{"formula": "the reactant complex of the gas-phase ligand exchange Zr(N(CH3)2)4 + Zn(C2H5)2 → Zr(N(CH3)2)3(C2H5) + Zn(N(CH3)2)(C2H5)", "case": "singlet", "xc": "PW6B95-D3(BJ)//ωB97X-D3(BJ)", "remark": "not checked against measurements", "enthalpy at 298 K relative to the separated reactants [kJ/mol]": -42.9}
{"formula": "zircon-type HfSiO₄", "case": "Al–B defect pair (Al_{Si}–B_{Si}), charge -1, spin 1/2, about Cs symmetry, nucleus: Al with 4 O at 1.72 to 1.73 Å, part of the defect, 3.2 Å from the atom with the most spin", "xc": "DD-PBE0 on HSE06 geometries", "remark": "the isotropic part lacks core polarization", "isotropic ²⁷Al hyperfine coupling a [MHz]": -1.25, "axial ²⁷Al hyperfine coupling b (A∥ = a + 2b) [MHz]": 0.49}
{"formula": "Si-I", "case": "Ga–Cr defect pair (Ga_{Si}–Crᵢ), charge +1, spin 2, about Cs symmetry, nucleus: Si with 3 Si at 2.34 to 2.39 Å, 1 Ga at 2.45 Å and 1 Cr at 2.76 Å, 2.76 Å from the atom with the most spin", "xc": "DFT-HSE06", "remark": "the isotropic part lacks core polarization", "principal ²⁹Si hyperfine value (smallest in size) [MHz]": -1.80, "principal ²⁹Si hyperfine value (middle in size) [MHz]": -1.94, "principal ²⁹Si hyperfine value (largest in size) [MHz]": -8.07}
{"formula": "(101) surface of α-cristobalite SiO₂ with 4.9 Q³ silanols/nm²", "case": "band of the bend of OH bonded to Si (mixed with the motion of the slab's own bonds; Si-O stretch of OH bonded to Si; the lower in wavenumber of 2 such; 2 modes per cell) at the reacting site before the step O-HfCl3* + O → O-HfOCl2* + Cl (earlier: HfCl4 binds at O-H and loses Cl as HCl), 1.6 nm² cell", "xc": "DFT-PBEsol", "remark": "not checked against measurements; less sure, as it couples to atoms that were held; rough, from few k-points", "infrared intensity (per cell, summed over both in-plane directions) [km/mol]": 370}